Computed values

Within LDA, HfWIn4 [F-43m] is found to have a density of states within about 0.2 eV of the Fermi energy of 0.799 states/eV per atom. Within HSE, NiAs-type ScTe (-1% biaxial strain in the (11-20) plane) is found to have a density of states within about 0.2 eV of the Fermi energy of 0.509 states/eV per atom, an energy relative to the unstrained structure of 1.891 meV atom⁻¹ and an average in-plane stress (σxx + σyy)/2 (tensile > 0) of -1.262 GPa. Within HSE, CuIn [P63/mmc] (at 20 GPa) is found to have a density of states within about 0.2 eV of the Fermi energy of 0.338 states/eV per atom and an average Fermi velocity of 12.86 10⁵ m/s. AgVZr [P4/nmm] was studied in HISS+SOC, where its density of states within about 0.2 eV of the Fermi energy equals 0.666 states/eV per atom. In3Mo2Sb [Fmm2] was studied in SOGGA11, where its density of states within about 0.2 eV of the Fermi energy equals 0.523 states/eV per atom. NiCoSe2 [R-3m] was studied in SCAN, where its density of states within about 0.2 eV of the Fermi energy equals 0.595 states/eV per atom, its average Fermi velocity equals 2.251 10⁵ m/s, its spin polarization near the Fermi level equals -68.75 % and its maximum atom-resolved spin moment equals 0.814 μB. MoZrSi2 [P21/m] was studied in HSE, where its density of states within about 0.2 eV of the Fermi energy equals 0.226 states/eV per atom. Within TASK, SrSbAs [P3m1] is found to have a density of states within about 0.2 eV of the Fermi energy of 0.180 states/eV per atom. AlAu2 [C2/m] was studied in HISS (remark: doubtful: it relaxed to a cell whose proportions differ from the given one's by over 8%), where its density of states within about 0.2 eV of the Fermi energy equals 0.194 states/eV per atom. Ti3MoC2N2 [Cmmm] was studied in GGA-PBEsol, where its density of states within about 0.2 eV of the Fermi energy equals 0.341 states/eV per atom, its arithmetic mean of the Voigt and Reuss shear moduli equals 210.9 GPa, its Young's modulus (Voigt–Reuss–Hill average) equals 514.9 GPa, its νH equals 0.221, its longitudinal wave velocity of the polycrystalline aggregate equals 9.683 km/s and its transverse elastic wave velocity in the polycrystal equals 5.796 km/s. RuMoP [P-62m] was studied in r2SCAN+rVV10 (remark: doubtful: the average over energy may be far from the value at the Fermi level itself, and can even change the other way), where its density of states within about 0.2 eV of the Fermi energy equals 0.912 states/eV per atom. NiFe7N2 [I4/mmm] was studied in r²SCAN, where its density of states within about 0.2 eV of the Fermi energy equals 0.582 states/eV per atom and its maximum atom-resolved spin moment equals 3.125 μB. VTi2Si2Ge [Cmmm] was studied in HSE, where its density of states within about 0.2 eV of the Fermi energy equals 0.389 states/eV per atom. TlGeP [P3m1] was studied in GGA-PBEsol, where its density of states within about 0.2 eV of the Fermi energy equals 0.043 states/eV per atom, its arithmetic mean of the Voigt and Reuss shear moduli equals 30.94 GPa, its Young's modulus (Voigt–Reuss–Hill average) equals 78.43 GPa, its C11 equals 99.92 GPa, its C12 equals 34.31 GPa and its C13 equals 29.31 GPa. Within BEEF-vdW, hexagonal Sb2Te [P-3m1] (+3% biaxial strain in the (0001) plane, other dimensions held) is found to have a density of states within about 0.2 eV of the Fermi energy of 0.054 states/eV per atom, an energy relative to the unstrained structure of 15.54 meV atom⁻¹ and an average in-plane stress (σxx + σyy)/2 (tensile > 0) of 2.304 GPa. Within LDA, Ag2AuPd5 [P2/m] is found to have a density of states within about 0.2 eV of the Fermi energy of 1.048 states/eV per atom.